Computed values

When one H2O molecule on free-standing monolayer 1H-MoS2 with one Mo vacancy (in its physisorption well) is calculated with HSE06-D3(BJ) on r2SCAN+rVV10 geometries, the theoretical gap between the filled and empty levels at Γ (in a periodic sheet of 80 atoms) is 0.90 eV. When the etch step (*O)SiF3 + F(g) → *O• + SiF4(g) (F• breaking the last Si-O back bond, from the Si side; once the site has reacted with 2 HF) on crystalline SiO2 in the α-cristobalite form, (101) face, with 4.9 F atoms/nm² (periodic surface cell, 1.63 nm² in area) is calculated with r2SCAN+rVV10, the Si-F distance at the transition state (a bond that the reaction forms) is 2.04 Å, the Si-O distance at the transition state (a bond that the reaction breaks) is 1.63 Å and the lower bound on the transition state's imaginary frequency is 248 cm-1. We ran r2SCAN with semicore states on a Ga atom (bonded to 5 O at 1.88 to 2.08 Å) in amorphous multicomponent oxide with In, Ga and Zn cations in a mole ratio of 2:3:1 (undefected host, quenched structure no. 1) (remark: such values missed their lab check; a learned potential made the glass) and found that its quadrupole coupling C_Q of ⁷¹Ga is 18.2 MHz. We ran r2SCAN+rVV10 on one H2 molecule in amorphous AlN (at one cell's bottleneck, in a ring of 3 Al and 3 N atoms, centred 1.78 Å from the nearest atom of the undisturbed glass, closest contact H to Al 1.76 Å) (remark: not checked against measurements; a learned potential made the glass; for the intact gas, which may also react with the glass) and found that its barrier to permeation (highest point of the easiest path through the glass, relative to the free gas) is 3.89 eV, its barrier to diffusion (highest point of the easiest path through the glass, relative to the lowest site) is 3.75 eV and its zero-point correction to the barrier to permeation is 0.24 eV. We ran DFT (r2SCAN) on Zn at the coincidence interface of Cu(111) with bcc Ta(110) (substituting on the most open Cu site, one solute atom per 0.78 nm², matched at 14:10 surface cells, rotated by 10.2°, Ta strained by 3.1% and -2.7%) (remark: not checked against measurements; an idealized interface, with no sites tried inside the Ta) and found that its segregation energy from a substitutional site in bulk Cu (negative if bound) is 0.01 eV. When the reaction O(surface) + F2(g) → 2 F(surface) + 1/2 O2(g) on anatase-phase TiO2(101) slab, bare at the start, after O → 2 F replacement at 3.4 O sites per nm² (periodic surface cell, 1.16 nm² in area) is calculated with rev-vdW-DF2//r2SCAN+rVV10 (remark: not checked against measurements), the mean reaction energy (from zero up to this coverage) is -4.30 eV. When the bcc Fe Σ3[1-10](110)/(114) ATGB is calculated with RPBE (remark: not checked against measurements; a lower structure may exist), the work of separation is 3.14 J/m². We ran DFT-PBEsol on the band of the Si-C stretch of CH bonded to C and Si (mixed with the motion of the slab's own bonds; 2 modes per cell) at the reacting site after the step C2H2(g) → C2H2* (at the two atoms of one dimer (bare Si and bare Si)) on otherwise H-covered 3C-SiC(001)-2×1 (1.5 nm² cell) (remark: the product may have lower forms) and found that its mean length of the stretching bonds is 1.904 Å.